Task: estimate the PBE+D3(BJ) result for TaSnSe4 [P-6m2].
Answer: formation energy per atom -0.4 eV/atom

Task: estimate the PET-MAD-S 1.6 (machine-learned potential) result for V2Al5 [P4/mbm] (biaxial ε_∥ = +0.5%, (001) plane).
Answer: strain-induced change in total energy 0.679 meV per atom and average in-plane normal stress (+ tensile, − compressive) 1.434 GPa

Task: estimate the GGA-PBE result for ordered SrHf0.5Ti0.5O3 [P4/mmm] (ε_biax = +4.5% in the (110) plane, all other strains zero).
Answer: strain-induced change in total energy 59.41 meV per atom and average in-plane normal stress (+ tensile, − compressive) 14.17 GPa

Task: estimate the PW91 result for Hf3P2S3 [P-62m].
Answer: near-Fermi-level density of states (DOS, window half-width ≈ 0.2 eV) 0.148 states/eV per atom

Task: estimate the r²SCAN result for wurtzite aluminum monophosphide (biaxial ε_∥ = -1%, (0001) plane).
Answer: calculated direct band gap 3.102 eV
In experiments on unstrained AlP (F-43m), the smallest direct gap is 3.6 eV (298 K).

Q: What does SevenNet-0 (machine-learned potential) give for ordered In0.5Al0.5N [P3m1] (biaxial ε_∥ = +1.5%, (0001) plane)?
A: The average volume per atom is 14 Å³ per atom.

Q: What does MACE-MPA-0 (machine-learned potential) give for Mn4HgPb [P-6m2] (remark: not the ground state)?
A: The bulk modulus is 70 GPa.

Task: estimate the RPBE result for FeGa2 [P4/mmm].
Answer: average volume per atom 16 Å³ per atom

Task: estimate the DFT-LDA result for Cu2AuCl3 [P-3m1] (remark: doubtful: it includes the strain energy of another functional's geometry).
Answer: formation energy per atom -0.3 eV/atom

Task: estimate the DFT-LDA result for TaHfCN [P3m1] (lattice parameters set to TaNbCN values).
Answer: near-Fermi-level density of states (DOS, window half-width ≈ 0.2 eV) 0.620 states/eV per atom and average Fermi velocity 3.378 10⁵ m/s

Q: What does PET-OMat-S (machine-learned potential) give for RuCoPtSi6 [I4mm]?
A: The formation energy per atom is -0.4 eV/atom.

Task: estimate the rev-vdW-DF2 result for WC-type niobium(III) nitride (ε_biax = +2.25% in the (0001) plane, all other strains zero).
Answer: near-Fermi-level density of states (DOS, window half-width ≈ 0.2 eV) 0.127 states/eV per atom, strain-induced change in total energy 25.40 meV per atom and average in-plane normal stress (+ tensile, − compressive) 15.82 GPa

Q: What does GGA-PBEsol give for Cs2AgBiCl6 [Fm-3m] (on the lattice of Cs2AgInCl6)?
A: The lowest zone-centre optic mode frequency (negative when imaginary) is -33.67 cm-1.

Q: What does PET-OMat-S (machine-learned potential) give for Hf3TaTi4Si8 [Pm]?
A: The lowest zone-centre optic mode frequency (negative when imaginary) is 95.83 cm-1.

Task: estimate the PET-OMAD-S (machine-learned potential) result for TaNb5C6 [P-6m2].
Answer: bulk modulus 262 GPa

Q: What does PET-OMAD-S (machine-learned potential) give for ReSTe [R3m] (remark: doubtful: it includes the strain energy of another functional's geometry)?
A: The formation energy per atom is 0.0 eV/atom.